Computed values

With rev-vdW-DF2//r2SCAN+rVV10, we obtain for MoO2Cl2 adsorbed on tetragonal SrTiO3(001) with a hydroxylated SrO termination carrying 3.3 OH shared between two Sr atoms and 3.3 lattice OH per square nanometre (adsorbed without dissociation, 0.83/nm²) (remark: not checked against measurements; the real surface's reconstruction is left out; the surface is metastable, as it has a lower form; at best metastable, as a reacted form is lower in r2SCAN+rVV10) an adsorption energy (negative if bound) of -2.95 eV.
With r2SCAN, we obtain for NaCl [Fm-3m] (pure shear stress on the (111) plane in the [11-2] direction) (remark: past the first instability in r2SCAN) a shortest Na-Cl distance (among the unstrained crystal's neighbours, at the highest stress) of 2.53 Å and a longest Na-Cl distance (among the unstrained crystal's neighbours, at the highest stress) of 3.26 Å.
Calculations on an O atom (of a hydroxyl; neighbours Zn at 2.20 Å (which has 5 O), In at 2.25 Å (6 O), In at 2.32 Å (5 O), In at 2.46 Å (6 O); H at 0.975 Å; 0.98 Å from the defect) at interstitial H (charge +1; as a hydroxyl; nearest metals Zn at 2.6 Å, In at 2.6 Å, In at 2.7 Å, In at 2.7 Å and In at 2.8 Å) in amorphous In-Ga-Zn oxide (In:Ga:Zn = 5:1:3) (1 eV broadening, energy scale calibrated to ZnO's measured peak) with r2SCAN with half a core hole (remark: such values missed their lab check; a learned potential made the glass) yield an onset of the O K-edge absorption (where the cross-section reaches 0.25 Mb) of 533.38 eV, a centroid of the O K-edge absorption (over 528 to 548 eV) of 539.96 eV, a peak energy of the O K-edge absorption (1st of 2 peaks) of 534.9 eV and a peak energy of the O K-edge absorption (2nd of 2 peaks) of 539.3 eV.
Calculations on the surface reaction PtF6* + Si* ⟶ PtF5* + SiF* on the Pt(111) slab with rev-vdW-DF2 (remark: this method missed its lab check; the saddle is only one stage's, and another may be higher; a lower minimum lies just before the saddle; DFT didn't follow the whole path; the top lies below the separated reactants or products) yield an activation barrier from the separately adsorbed reactants of -0.07 eV.